First-principles data

Compound; Space group; System; Method; Remark; Computed band gap [eV]; lab value
CoLaSrH6; No. 216; (110) slab, thickness t = 5.1 Å; r2SCAN; -; 0.00; -
Ba4SeTe3; No. 65; -; LAK; -; 2.11; -
Bi2Ca3NaH; No. 71; (100) slab, thickness t = 9.2 Å; HSE06; -; 0.41; -
NiPdCa3; No. 11; (010) slab, thickness t = 6.2 Å; r2SCAN; -; 0.00; -
MgHgCd2S4; Cm; -; PBEsol; doubtful: it relaxed to a cell whose proportions differ from the given one's by over 8%; 0.80; -
Co2RhHf3; No. 123; -; HSE06; -; 0.00; -
Ir5W4Mg; No. 123; (110) slab, thickness t = 7.9 Å; HISS; -; 0.00; -
Li5CuO4; -; (100) film, about 10 Å thick (on the ordered crystal's own axes), with K for the outermost Li; HISS; -; 1.42; -
In10N2As5PSb2; Pm; -; HSE06; -; 0.00; -
Co2MoTi3Si3; No. 38; (010) slab, thickness t = 21.5 Å; PBEsol; -; 0.00; -
AuZr3; No. 123; (110) slab, thickness t = 9.0 Å; HSE06; -; 0.00; bulk AuZr3 (Pm-3n): band gap = 0 eV (a metal, no gap)
Hg4MgSe5; No. 119; (100) slab, thickness t = 8.7 Å; N12-SX; -; 1.46; -